Simulation summary

When CaRh2GeP [I4mm] is calculated with SevenNet-0 (machine-learned potential), the heat of formation is -0.92 eV atom⁻¹.

We ran DFT-PBEsol on Si substituting for I in CsIO3 [R3m] (under -1.6% of biaxial strain in the (0001) plane, 14.3% Si) (remark: doubtful) and found that its M_tot per cell is 0.409 Bohr magnetons and its highest spin magnetic moment among all atomic sites is 0.085 Bohr magnetons.

We ran M06 on BeHg3S4 [I-42m] and found that its calculated maximum gap around the Fermi energy is 2.280 eV and its calculated HOMO-LUMO gap is 2.280 eV.

When the (11-20) surface plane of Cs5CuBi2 [R-3m] (d_slab = 16.1 Å) is calculated with DFT-PBEsol, the electron affinity (EA) is 2.03 eV.

We ran SevenNet-0 (machine-learned potential) on TaRuCoZn [F-43m] and found that its heat of formation is -0.28 eV atom⁻¹.

When the (110) surface plane of LaSc2Al3 [P4/mmm] (d_slab = 7.3 Å) is calculated with DFT-PBEsol, the surface energy is 1.30 J/m2.

When Sn3Si2GeN8 [Cm] is calculated with rev-vdW-DF2, the hole effective mass (harmonic mean over directions) is 0.705 m₀.

We ran DFT (r2SCAN) on the (110) surface of TiCo2Ge [Fm-3m] (8.2 Å film) (remark: doubtful) and found that its surface energy is 2.21 J/m2.

We ran PET-OMAD-S (machine-learned potential) on a neutral copper antisite on the hafnium site in HfCuAl5 [P4/mmm] (vs. pure elements, 28 atoms/cell) and found that its formation energy is 1.34 eV.

When an arsenic substitutional on oxygen (next to 1 Ga and 1 Ta) in Ba4GaTaO8 [Cmmm] (on 1 of 24 sublattice sites) is calculated with SCAN+rVV10, the M_tot per cell is 1 Bohr magnetons and the highest spin magnetic moment among all atomic sites is 0.340 Bohr magnetons.

We ran DFT-PBEsol on Nb6WZn [I4/mmm] and found that its DOS within ~0.4 eV of E_F is 0.983 states/eV per atom.

When a gold substitutional on copper in a sheet of Cu2SnCl6 (on 1 of 8 sublattice sites) is calculated with DFT (r2SCAN), the ionization potential (IP) is 6.06 eV.

When a gold substitutional on tantalum in M-type GdTaO4 (on 1 of 4 sublattice sites) is calculated with DFT (r2SCAN), the M_tot per cell is 28 Bohr magnetons and the highest spin magnetic moment among all atomic sites is 6.919 Bohr magnetons.

When a neutral calcium monovacancy in CaLaPd2As2 [P-3m1] (calculated in a cell of 24 atoms) is calculated with DFT (r2SCAN), the DOS within ~0.4 eV of E_F is 0.467 states/eV per atom.

We ran PET-MAD-S 1.6+D3(BJ) (machine-learned potential) on Al5GaAsP5 [R3] and found that its average volume per atom is 20.6 Å^3/atom.

We ran HSE03 on the (11-20) surface of VNiGa [P-6m2] (10.1 Å film) and found that its DOS within ~0.2 eV of E_F is 0.756 states/eV per atom.

When GeGaSbSe [P3m1] is calculated with rVV10 (remark: doubtful: it relaxed to a cell whose proportions differ from the given one's by over 8%), the heat of formation is -0.22 eV atom⁻¹.

When the (0001) surface plane of AgCu8 [R-3] (d_slab = 12.5 Å) is calculated with DFT-PBEsol, the workfunction is 4.86 eV.

We ran hybrid DFT (HSE06) on the (110) surface plane of ZrTi2V2N5 [I4/mmm] (d_slab = 6.4 Å) (remark: doubtful) and found that its workfunction is 2.58 eV.

When a bismuth substitutional on tellurium in Zn4Se3Te [Pmm2] (on 1 of 4 sublattice sites) is calculated with r2SCAN+D3(BJ)-ATM (remark: doubtful: the moment doesn't fit the electron count, so bands are partly filled on this k-mesh), the M_tot per cell is 0.778 Bohr magnetons and the highest spin magnetic moment among all atomic sites is 0.178 Bohr magnetons.

We ran DFT (r2SCAN) on a neutral zirconium monovacancy (site 2 of 3) in HfZr2N3 [P-6m2] (calculated in a cell of 48 atoms) and found that its average outward breathing displacement of the defect's nearest neighbours is 0.102 Å and its displacement d_max of the most displaced host atom is 0.103 Å.

We ran hybrid DFT (HSE06) on the (11-20) surface of In5NP2Sb2 [R3m] (8.4 Å film) and found that its calculated E_g^dir is 0.960 eV.

When the (001) surface plane of KScTi2O6 [C2/c] (d_slab = 11.7 Å) is calculated with DFT-PBEsol, the electron affinity (EA) is 2.49 eV.

We ran DFT (r2SCAN) on CaMoSiO5 [C2/c] and found that its highest spin magnetic moment among all atomic sites is 0.994 Bohr magnetons.

We ran DFT-PBEsol on Sn3Te [P4/mmm] and found that its DOS within ~0.2 eV of E_F is 0.452 states/eV per atom.

When an indium substitutional on magnesium in MgAg2TeSe4 [Imma] (on 1 of 4 sublattice sites) is calculated with DFT (r2SCAN), the a-axis length is 7.934 Å, the unit cell dimension b is 8.066 Å, the lattice parameter c is 11.32 Å, the mean distance between the dopant and its 6 nearest neighbours is 2.790 Å and the change in cell volume per atom is 1.014 %.

We ran hybrid DFT (HSE06) on a neutral silicon monovacancy in a sheet of Ti2SiAsTe2 (calculated in a cell of 24 atoms) and found that its DOS within ~0.4 eV of E_F is 0.364 states/eV per atom.

We ran vdW-DF-cx on Nb3ReSe8 [Cm] and found that its net magnetic moment μ is 0.00 μB per atom.

We ran DFT (LDA) on the (110) surface plane of Y3AlN [Cmcm] (d_slab = 6.8 Å) and found that its workfunction is 2.65 eV.

When the (100) surface of Ir3RhIn4 [I4/mmm] (9.1 Å film) is calculated with DFT (r2SCAN), the mean distance to the closest neighbouring atom is 2.725 Å, the slab thickness between the outermost nuclei is 7.276 Å and the shortest nearest-neighbor distance is 2.668 Å.

When the (010) surface of RbGeF2Cl [P21/m] (12.0 Å film) is calculated with DFT-PBEsol, the electron affinity (EA) is 2.48 eV.

We ran HSE06+D3(BJ) on a neutral Br vacancy (site 1 of 3) in ZrIBr2 [Amm2] (32-atom cell) and found that its calculated maximum gap around the Fermi energy is 0.225 eV and its calculated HOMO-LUMO gap is 0.000 eV.